[r²SCAN] tetragonal PdSi3Sr (I4mm), substitutional Sn on the Si site (5-fold site), site fraction 1/27: ΔE_sub = 0.2 eV
[r²SCAN] monoclinic Ag4Ge2HgS7 (Cc), substitutional Ga on the Ge site (site 1 of 2), site fraction 1/4: ΔE_sub = -0.3 eV
[MS1] tetragonal Hf2O8SiTi (I-4m2), substitutional Bi on the Ti site, site fraction 1/4 (remark: doubtful: it includes the strain energy of another functional's geometry): ΔE_sub = 8.4 eV
[r²SCAN] triclinic K2MoO3S (P-1), substitutional P on the S site, site fraction 1/4: ΔE_sub = 2.9 eV